Within dielectric-dependent r2SCAN hybrid on r2SCAN geometries, 90° Shockley partial dislocation with an Na interstitial in germanium [Fd-3m] (Burgers vector 1/6⟨112⟩, line along ⟨110⟩, glide plane (111), core structure: glide set, with the double-period reconstruction, one defect per 16.1 Å of line) (remark: the same calculation in r2SCAN missed its lab check in Si; an electronic state is unsure) is found to have a defect–dislocation binding energy for q = +1, positive for attraction of 1.04 eV.
An O atom (neighbours Ga at 1.84 Å (which has 4 O), Ga at 1.98 Å (3 O), In at 2.22 Å (6 O); 3.14 Å from the defect) at an O vacancy (charge 0; the missing O was bonded to 1 In and 2 Ga; nearest metals In at 1.8 Å, Ga at 1.8 Å, Ga at 3.0 Å, Ga at 3.1 Å and Ga at 3.5 Å) in non-crystalline In-Ga oxide of metal composition In:Ga = 1:5 was studied in r2SCAN meta-GGA (remark: such values missed their lab check; a learned potential made the glass), where its ¹⁷O quadrupole coupling constant (C_Q) equals -4.95 MHz and its asymmetry parameter of the nuclear quadrupole interaction equals 0.83.
Within collision-limit rate theory on PW6B95-D3(BJ)//ωB97X-D3(BJ), the vapor-phase conversion of YCl3 to Y((CH3)3CNH)Cl2 by protonolysis with (CH3)3CNH2 (byproduct HCl) (remark: the same calculation in ωB97M-V missed its lab check on rates; no saddle was found, and the real rate may be far lower; the pair may be trapped as a complex) is found to have a log10 of an upper limit on the rate constant (cm³ molecule⁻¹ s⁻¹) at 100 °C in the high-pressure limit of -25.5, a log10 of an upper limit on the rate constant (cm³ molecule⁻¹ s⁻¹) at 200 °C in the high-pressure limit of -22.3, a log10 of an upper limit on the rate constant (cm³ molecule⁻¹ s⁻¹) at 300 °C in the high-pressure limit of -20.1 and a log10 of an upper limit on the rate constant (cm³ molecule⁻¹ s⁻¹) at 400 °C in the high-pressure limit of -18.6.
Within RPBE on rescaled r2SCAN geometries, an added fluorine atom in amorphous Ir45Ta55 (mean over cells, most stable site half filled in equilibrium with ideal F2 gas) (remark: not checked against measurements; a site's energy may be too low, if the glass itself settled; a most stable site has a host atom moved to another place, and a lower one may have been missed; the search's rougher settings may have chosen the wrong site or path; a learned potential made the glass) is found to have a decimal logarithm of the gas-phase pressure in bar at 25 °C of -65.1, a decimal logarithm of the gas-phase pressure in bar at 100 °C of -50.2 and a decimal logarithm of the gas-phase pressure in bar at 400 °C of -24.0.
Within r2SCAN+rVV10, a lone W adatom at a square-microfaceted A step on Cu(111) (remark: the adatom is metastable, as it's lower once it enters or rearranges the surface) is found to have a d_NN(Cu) at the step foot of 2.51 angstrom, a q_Bader at the step foot of 0.35 e and an absolute Hirshfeld spin moment at the foot of the step of 2.84 μB.
Within LAK on r2SCAN geometries, an O atom (bonded to 2 Ga; 3.94 Å from the defect) at interstitial H (charge +1; as a hydroxyl; nearest metals Zn at 2.3 Å, Zn at 2.4 Å, Ga at 2.4 Å, Ga at 2.5 Å and In at 3.0 Å) in amorphous phase of In-Ga-Zn-O with 2:3:1 cation stoichiometry (remark: such values missed their lab check; a learned potential made the glass) is found to have a ¹⁷O quadrupole coupling constant (C_Q) of -4.43 MHz.
The removal of one surface atom as W(g) on W(110) + 3.5 N/nm² (adsorbed on the bare surface) (0.85 nm² cell) was studied in RPBE//r2SCAN+rVV10 (remark: not checked against measurements; an upper bound), where its lowest-energy removal cost among the sites examined, any ligands taken off the surface equals 8.58 eV.
An O atom (bonded to 1 In and 2 Ga; 2.75 Å from the defect) at an O vacancy holding one H (charge +1; as H on metal; the missing O was bonded to 2 In and 2 Ga; nearest metals Ga at 1.8 Å, Ga at 2.1 Å, In at 2.5 Å, In at 2.6 Å and In at 3.6 Å) in amorphous phase of In-Ga-Zn-O with 3:2:1 cation stoichiometry was studied in HSE06 on r2SCAN geometries (remark: such values missed their lab check; a learned potential made the glass), where its ¹⁷O quadrupole coupling constant (C_Q) equals 4.24 MHz.